We ran PBE on In2Ga3YN6 in P3m1, #156 (remark: doubtful: it includes the strain energy of another functional's geometry) and found that its enthalpy of formation is -0.30 eV/atom.

We ran PBE on Ba3WS6 in Fm-3m, #225 and found that its enthalpy of formation is -1.26 eV/atom.

We ran PBE on Sn2LaNbO6 in C2/m, #12 and found that its enthalpy of formation is -2.25 eV/atom.

When Ge2Al2Te5 in P-3m1, #164 is calculated with rVV10, the enthalpy of formation is -0.21 eV/atom.

We ran PET-MAD-S 1.6 (machine-learned potential) on MoP in Pnma and found that its enthalpy of formation is -0.61 eV/atom.

When InAlN2 in P3m1, #156 is calculated with MACE-MPA-0 (machine-learned potential), the enthalpy of formation is -0.61 eV/atom.

When BST50 (BaSrTi2O6) in P4/mmm, #123 is calculated with SevenNet-0 (machine-learned potential), the enthalpy of formation is -3.15 eV/atom.

We ran rSCAN on TaNb3Si3Ge in Pm, #6 (remark: doubtful: it includes the strain energy of another functional's geometry) and found that its enthalpy of formation is -0.34 eV/atom.